DFT results

Q: What does scalar-relativistic Hartree-Fock give for an isolated neutral N–V atom pair (lowest electronic state found, relative to the separated-atom limit) (remark: not checked against measurements)?
A: The interaction potential at an internuclear distance of 0.35 Å is 988.4 eV, the interaction potential at an internuclear distance of 0.4 Å is 716.0 eV, the interaction potential at an internuclear distance of 0.45 Å is 529.8 eV, the interaction potential at an internuclear distance of 0.5 Å is 392.2 eV, the interaction potential at an internuclear distance of 0.6 Å is 212.5 eV and the interaction potential at an internuclear distance of 0.7 Å is 114.2 eV.

Task: estimate the HSE06 on r2SCAN+rVV10 geometries result for monoclinic Hf$_{0.5}$Zr$_{0.5}$O$_{2}$, space group P21/c, with Ti substituted on 18.8% of the cation sublattice (cell and ions relaxed to zero stress, single Hf$_{13}$Zr$_{13}$Ti$_{6}$O$_{64}$ SQS cell) (remark: not checked against measurements).
Answer: highest occupied energy level vs. that of the polar Pca2_1 polymorph, aligned on the anions 0.05 eV and ΔE$_{C}$ relative to the polar Pca21 phase (aligned at the anions) 0.20 eV